First-principles data

Calculations on substitutional S on the Sb sublattice at an anti-phase boundary on (110) in GaSb (F-43m) (defect charge +1, its bulk site taken as zero) with HSE06 on r2SCAN geometries (VASP) (remark: not checked against measurements) yield a site energy at 1.2 Å from the fault center with 3 Ga and 1 Sb neighbors of 0.364 eV and a relative energy of the site adjacent to 4 gallium atoms at a distance of 3.2 Å from the middle of the fault of -0.044 eV.
With PBEsol on rescaled r2SCAN geometries (VASP), we obtain for substitutional N on the Si site at the (111) intrinsic stacking fault in Si (Fd-3m) (defect charge +1, its bulk site taken as zero) (remark: not checked against measurements) a site energy ΔE in a hexagonal (ABA) stacking environment, 0.4 Å from the central plane of the planar defect of 0.016 eV, a site energy ΔE in a hexagonal (ABA) stacking environment, 2.8 Å from the central plane of the planar defect of 0.044 eV and a site energy at 3.6 Å from the fault center (cubic stacking) of 0.000 eV.
Calculations on interstitial He at the triple Shockley stacking fault (5,3) on (0001) in SiC (P63mc) (4H polytype, Zhdanov numbers counted towards the Si face, charge 0, relative to its lowest site in the bulk) with PBEsol on rescaled r2SCAN geometries (VASP) (remark: not checked against measurements) yield a relative energy of the site coordinated by 4 Si, 0.3 Å from the fault centre towards the anion-terminated face of 0.540 eV and a relative energy of the site coordinated by 3 Si and 3 C atoms, 2.4 Å from the fault centre towards the cation-terminated face of -0.005 eV.
Calculations on interstitial H at the coherent twin boundary on (111) in Ge (Fd-3m) (charge +1, relative to its lowest site in the bulk) with r2SCAN (VASP) (remark: not checked against measurements) yield a relative energy of the site adjacent to 1 germanium atoms at a distance of 7.8 Å from the middle of the fault of 0.597 eV and a relative energy of the site adjacent to 2 germanium atoms at a distance of 8.2 Å from the middle of the fault of 0.006 eV.
Calculations on substitutional O on the P site at the (111) intrinsic stacking fault in GaP (F-43m) (charge state +1, relative to its bulk site on the lower-energy side of the polar fault) with r2SCAN (VASP) (remark: not checked against measurements; uncertain by about 0.005 eV from the potential step across the fault) yield a site energy at 0.4 Å from the fault center toward the anion face (hexagonal stacking) of -0.008 eV, a segregation energy in a hexagonally stacked layer 2.8 Å from the fault centre towards the cation face of -0.018 eV, a relative energy of the site in a cubic-stacked layer 3.6 Å from the fault centre towards the anion-terminated face of 0.020 eV, a site energy at 5.9 Å from the fault center toward the cation face (cubic stacking) of 0.014 eV and a relative energy of the site in a cubic-stacked layer 9.9 Å from the fault centre towards the anion-terminated face of 0.001 eV.
Calculations on interstitial Cu at the intrinsic stacking fault on (111) in InAs (F-43m) (charge +1, relative to its lowest site in the bulk on the polar fault's lower-energy side) with PBEsol on rescaled r2SCAN geometries (VASP) (remark: not checked against measurements; uncertain by about 0.005 eV from the potential step across the fault) yield a relative energy of the site coordinated by 3 As, 0.3 Å from the fault centre towards the anion-terminated face of -0.015 eV.
With PBEsol on rescaled r2SCAN geometries (VASP), we obtain for Cd solute atom at an Au lattice site, coherent TB on (111), in Au (Fm-3m) (bulk site taken as the zero of energy) (remark: not checked against measurements) a site energy ΔE in a hexagonal (ABA) stacking environment, 0.0 Å from the central plane of the planar defect of -0.029 eV and a site energy at 2.4 Å from the fault center (cubic stacking) of -0.020 eV.
Calculations on Sb on In's site at the coherent twin boundary on (111) in InP (F-43m) (a rotation twin, charge 0, relative to its site in the bulk) with r2SCAN (VASP) (remark: not checked against measurements) yield a site energy at 1.3 Å from the fault center toward the anion face (hexagonal stacking) of -0.029 eV, a site energy at 2.1 Å from the fault center toward the cation face (cubic stacking) of -0.076 eV, a relative energy of the site in a cubic-stacked layer 4.7 Å from the fault centre towards the anion-terminated face of -0.002 eV and a site energy at 5.6 Å from the fault center toward the cation face (cubic stacking) of 0.000 eV.
Calculations on Tl on Ga's site at the extrinsic stacking fault on (111) in GaAs (F-43m) (charge 0, relative to its site in the bulk) with r2SCAN (VASP) (remark: not checked against measurements) yield a relative energy of the site in a cubic-stacked layer 1.2 Å from the fault centre towards the anion-terminated face of 0.000 eV, a segregation energy in a hexagonally stacked layer 2.0 Å from the fault centre towards the cation face of -0.033 eV, a site energy at 4.5 Å from the fault center toward the anion face (hexagonal stacking) of -0.033 eV, a site energy at 5.3 Å from the fault center toward the cation face (cubic stacking) of -0.006 eV and a site energy at 8.6 Å from the fault center toward the cation face (cubic stacking) of 0.002 eV.
Calculations on Na interstitial at the (111) ISF in InSb (F-43m) (charge state +1, relative to its most stable bulk site on the lower-energy side of the polar fault) with r2SCAN (VASP) (remark: not checked against measurements; uncertain by about 0.005 eV from the potential step across the fault) yield a relative energy of the site coordinated by 3 Sb and 3 In atoms, 1.8 Å from the fault centre towards the cation-terminated face of -0.217 eV, a relative energy of the site coordinated by 4 In and 6 Sb atoms, 5.2 Å from the fault centre towards the cation-terminated face of -0.011 eV, a relative energy of the site coordinated by 4 Sb, 5.2 Å from the fault centre towards the anion-terminated face of 0.038 eV, a relative energy of the site coordinated by 4 In and 6 Sb atoms, 6.2 Å from the fault centre towards the anion-terminated face of -0.005 eV and a relative energy of the site coordinated by 4 Sb, 9.0 Å from the fault centre towards the anion-terminated face of 0.049 eV.
With r2SCAN (VASP), we obtain for substitutional Si on the Al sublattice at an anti-phase boundary on (111) in Al3Sc (Pm-3m) (displacement vector 1/2[1-10], relative to its bulk site) (remark: not checked against measurements) a site energy at 1.1 Å from the fault center with 8 Al and 4 Sc neighbors of -0.143 eV, a site energy at 1.1 Å from the fault center with 9 Al and 3 Sc neighbors of -0.009 eV, a site energy at 3.5 Å from the fault center with 4 Sc and 8 Al neighbors of -0.143 eV and a site energy at 10.6 Å from the fault center with 4 Sc and 8 Al neighbors of 0.003 eV.
With PBEsol on rescaled r2SCAN geometries (VASP), we obtain for Pt solute atom at an Al lattice site, coherent TB on (111), in Al (Fm-3m) (bulk site taken as the zero of energy) (remark: not checked against measurements) a site energy ΔE in a hexagonal (ABA) stacking environment, 0.0 Å from the central plane of the planar defect of 0.000 eV, a site energy at 2.3 Å from the fault center (cubic stacking) of 0.111 eV and a site energy at 4.6 Å from the fault center (cubic stacking) of -0.029 eV.
With RPBE on rescaled r2SCAN geometries (VASP), we obtain for N interstitial at the (111) ISF in Ru (Fm-3m) (with respect to its lowest-energy site in the bulk) (remark: not checked against measurements) a relative energy of the site adjacent to 6 ruthenium atoms at a distance of 2.3 Å from the middle of the fault of 0.952 eV and a relative energy of the site adjacent to 6 ruthenium atoms at a distance of 4.3 Å from the middle of the fault of 0.098 eV.
Calculations on Bi on Ag's site at the intrinsic stacking fault on (111) in Ag (Fm-3m) (relative to its site in the bulk) with PBEsol on rescaled r2SCAN geometries (VASP) (remark: not checked against measurements) yield a site energy ΔE in a hexagonal (ABA) stacking environment, 1.2 Å from the central plane of the planar defect of -0.079 eV and a site energy at 3.6 Å from the fault center (cubic stacking) of -0.036 eV.
Calculations on substitutional C on the N site at the (111) intrinsic stacking fault in AlN (F-43m) (charge state -1, relative to its bulk site on the lower-energy side of the polar fault) with r2SCAN (VASP) (remark: not checked against measurements; uncertain by about 0.02 eV from the potential step across the fault) yield a site energy at 0.3 Å from the fault center toward the anion face (hexagonal stacking) of 0.246 eV, a segregation energy in a hexagonally stacked layer 2.2 Å from the fault centre towards the cation face of 0.500 eV, a relative energy of the site in a cubic-stacked layer 2.8 Å from the fault centre towards the anion-terminated face of -0.003 eV, a site energy at 4.7 Å from the fault center toward the cation face (cubic stacking) of 0.510 eV and a site energy at 12.3 Å from the fault center toward the cation face (cubic stacking) of 0.515 eV.
Calculations on Al solute atom at an B lattice site, coherent TB on (111), in BP (F-43m) (rotation twin, charge state 0, relative to the same site in the bulk) with r2SCAN (VASP) (remark: not checked against measurements) yield a site energy at 1.0 Å from the fault center toward the anion face (hexagonal stacking) of -0.095 eV, a site energy at 1.6 Å from the fault center toward the cation face (cubic stacking) of -0.106 eV, a relative energy of the site in a cubic-stacked layer 3.6 Å from the fault centre towards the anion-terminated face of 0.023 eV, a site energy at 4.3 Å from the fault center toward the cation face (cubic stacking) of 0.008 eV and a site energy at 6.9 Å from the fault center toward the cation face (cubic stacking) of 0.001 eV.
Calculations on As on Al's site at the intrinsic stacking fault on (111) in AlSb (F-43m) (charge 0, relative to its site in the bulk) with r2SCAN (VASP) (remark: not checked against measurements) yield a segregation energy in a hexagonally stacked layer 0.5 Å from the fault centre towards the cation face of -0.127 eV, a site energy at 3.1 Å from the fault center toward the anion face (hexagonal stacking) of -0.029 eV, a site energy at 4.0 Å from the fault center toward the cation face (cubic stacking) of -0.067 eV and a site energy at 11.2 Å from the fault center toward the cation face (cubic stacking) of -0.003 eV.
With HSE06 on r2SCAN geometries (VASP), we obtain for beryllium on a cadmium site at an I2-type (0001) stacking fault in CdSe (P63mc) (defect charge 0, its bulk site taken as zero) (remark: not checked against measurements) a site energy at 0.4 Å from the fault center toward the cation face (cubic stacking) of -0.008 eV and a relative energy of the site in a cubic-stacked layer 3.1 Å from the fault centre towards the anion-terminated face of -0.014 eV.